Simulation summary

Compound; Space group; Case; Functional; Remark; Result
cubic TiC (titanium carbide); Fm-3m, #225; Na on the Ti site; r²SCAN; -; "Bader charge of Na 0.79 e; magnetic moment of Na 0 μB; relaxation volume 5.1 Å³; shortest Na-C distance 2.28 Å"
interstitially incorporated Na in amorphous Cu50Zr50; -; atom relaxed after insertion at the largest voids, unweighted mean over sites; r²SCAN; a learned potential made the glass; "Bader charge of Na (at the easiest hop's saddle) 0.69 e; Bader volume of Na (at the easiest hop's saddle) 7.7 Å³; magnetic moment of Na (at the easiest hop's saddle) 0 μB; distance from Na to its nearest atom (at the easiest hop's saddle) 2.53 Å"